First-principles data

We ran r2SCAN+rVV10 on CF3COOH on clean monoclinic ZrO2(-111) (coverage 0.75 × 10¹⁴ cm⁻², molecular state) (remark: at best metastable, as a reacted form is lower in r2SCAN+rVV10; a bond of the surface opens) and found that its surface preparation energy (distortion to the adsorption geometry) is 1.55 eV, its deformation energy of the adsorbate is 2.25 eV, its interaction energy of the deformed adsorbate and surface is -5.98 eV and its E_ads,nl (nonlocal dispersion part of the adsorption energy) is -0.36 eV.